Computed values

Lu(OH)2Br [P21/m]; r2SCAN+rVV10; in-plane electron mass 1.2 m₀; electron density-of-states effective mass 1.2 m₀; effective density of states in the conduction band at 300 K 3.2e+19 cm⁻³; CB1–CB2 separation 0.36 eV; hole effective mass 2.1 m₀; effective mass of holes within the layers 1.6 m₀
Sr3In4Pb [Cmcm]; r2SCAN meta-GGA; unscreened intraband plasma energy 1.80 eV; smallest eigenvalue of the unscreened plasma frequency tensor 1.33 eV; lowest plasmon energy ħω_pl 10.89 eV; absorptance averaged over the solar spectrum in the opaque limit 43 %; luminous transmittance of a 10 nm thick film 16 %; width of the hyperbolic region 0.00 eV
YBi3Ru4O14 [R-3m], 99Ru Mössbauer spectrum; r2SCAN meta-GGA; ⟨δ⟩ relative to Ru metal -0.30 mm/s
MgCrB4 [P6/mmm]; r2SCAN meta-GGA; logarithmic derivative of the magnetic moment with respect to volume 1.57; bulk modulus under hydrostatic loading 170 GPa
Sn4Bi2P [R-3m]; r2SCAN+rVV10; L* 94; CIE 1976 a* coordinate 0.00; CIELAB b* 1; CIELAB chroma 1
Hf2ZrAlN [Cmcm]; r2SCAN meta-GGA; L* 75; CIE 1976 a* coordinate 0.00; CIELAB b* 2; CIELAB chroma 2
beta-LiUO2(AsO4); r2SCAN meta-GGA; stiffness coefficient c45 -5.0 GPa; stiffness coefficient c46 -0.1 GPa; stiffness coefficient c56 -1.7 GPa
Y2Zr24O51 [Pmm2]; r2SCAN meta-GGA; ΔEf -3.70 eV per atom
MnPt9Zn2 [P4/mmm]; r2SCAN meta-GGA; Mn-3d N(EF) per eV per Mn atom 0.27; Pt-5d N(EF) per eV per Pt atom 0.82; Zn-3d N(EF) per eV per Zn atom 0.013
Ta5Ga2Si [I4/mcm]; r2SCAN meta-GGA; ε2 at 3 eV excluding the intraband (Drude) term 15; ε2 at 5 eV excluding the intraband (Drude) term 13
BiSb [Pmma]; r2SCAN+rVV10; D(EF) with spin-orbit interaction 0.08 per eV per atom
Y6ReO12 [R-3]; r2SCAN meta-GGA; ΔEf -3.47 eV per atom